At the HSE06 level, the (1-10) surface of Cu4Mo5O17 [P-1] (ending in O over Cu, O and 2 O, from the bulk band edges) shows an electron affinity χ of 4.8 eV.
At the r2SCAN level, vacancy-mediated chromium diffusion on the nickel sublattice in Ni [#225] (fcc) shows an energy barrier for three-dimensional migration of 1.19 eV, a highest transition state energy for dopant hopping of 0.84 eV, a diffusion activation energy of 2.73 eV, a vacancy formation energy E_f of 1.52 eV and a binding energy of the solute-vacancy pair (positive when bound) of -0.02 eV. In experiments on Ni (Fm-3m), the activation energy of diffusion is 65.1 kcal/mol (for Cr, radioactive tracer).
According to r2SCAN, the Zn_Ga–Li_i complex in zincblende AsGa [#216] has a pair binding energy (positive = bound) for Zn_Ga[-] + Li_i[+] -> (Zn_Ga–Li_i)[0] of 0.35 eV.
At the r2SCAN level, a dilute Co solute in V2AlC MAX phase [P63/mmc] (remark: it replaces Al; with a chemical potential of -0.67 eV for the replaced atom) shows a solution energy E_sol (elemental solute reference) of 0.50 eV.